With r2SCAN, we obtain for monoclinic OsSbTe (P21/c) a hull distance of 0.0 meV atom⁻¹, a cohesive energy of the solid of 4.44 eV atom⁻¹, a volumetric mass density of 10.82 g/cm^3 and a DFT+SOC formation energy of -0.113 eV atom⁻¹. In the lab, it shows a density of 10.96 g/cm³ (arsenopyrite type, 298 K, X-ray density).